compound  space group  system  functional  remark  result
Ba₃CrN₃ (101̄0) surface  P6₃/m, no. 176  top layer Ba, then N  DFT (r2SCAN)  -  mean tensile surface stress (τ_11 + τ_22)/2 0.9 N/m
VO₃ (001) surface  C2/m, no. 12  top layer a half layer of O, then a half layer of O and 2 O  r2SCAN+rVV10  -  surface energy per unit area 0.08 J m⁻²
Ru₅Al₄Ge (001) surface  P4/mmm, no. 123  top layer a half layer of Ge, then Ru  DFT (r2SCAN)  -  surface energy per unit area 1.99 J m⁻²
Ba3Sc(CO3)F7  Cmcm  (110) surface, ending in Ba over 3 F, from the bulk band edges  hybrid DFT (HSE06)  -  IP 6.61 eV
Ag₂Al₂TeS₃  C2, no. 5  Te-on-Al antisite (Te_Al), in the growth that favours it most  r2SCAN with HSE06 band edges  -  E_f(q = +2, E_F = E_VBM) 1.72 eV; E_f(q = +1, E_F = E_VBM) 1.30 eV; E_f(q = 0, E_F = E_VBM) 2.44 eV; E_f(q = -1, E_F = E_VBM) 3.96 eV; E_f(q = -2, E_F = E_VBM) 6.22 eV; E_f(q = -3, E_F = E_VBM) 9.21 eV
gamma-TaON  -  missing N atom (V_N), site 4i at 0.05 0 0.86, in the growth that favours it most  r2SCAN with HSE06 band edges  further charges may be stable  formation energy with the Fermi level at midgap 0.18 eV
Ca₂NF  Fd3̄m, no. 227  O dopant on a F site (O_F)  r2SCAN with HSE06 band edges  further charges may be stable  E(0/1−) - E_VBM 0.88 eV; E_CBM - E(0/1−) 2.12 eV
alpha-SnO  P4/nmm, no. 129  Cl dopant on an O site (Cl_O)  hybrid DFT (HSE06)  further charges may be stable  E(1+/0) - E_VBM 0.30 eV; E_CBM - E(1+/0) 0.01 eV
β-CaAlF₅ (011) surface  -  top layer F, then 2 F and Al, from the bulk band edges  hybrid DFT (HSE06)  -  IP 10.20 eV
InSiS₃ (101̄3) surface  P3̄1m, no. 162  top layer S, then S, a half layer of Si, S, In, S and S, from the bulk band edges  hybrid DFT (HSE06)  -  IP 6.67 eV
Sr3GeO5  P4/ncc  La on Sr's site, site 4c at 0.25 0.25 0.01, in the growth that favours it most  r2SCAN with HSE06 band edges  -  E_f(q = +1, E_F = E_VBM) -2.53 eV; E_f(q = -1, E_F = E_VBM) 5.55 eV
Zr₁.₅Nb₁.₅Zn₃N  Fd3̄m, no. 227  random alloy  DFT (r2SCAN)  -  alloy mixing energy E_mix 5.6 meV/atom; solid-solution interaction parameter W 0.053 eV per shared site; crystallographic density D_x 7.72 g/cm^3; excess volume relative to Vegard's law 0.5 %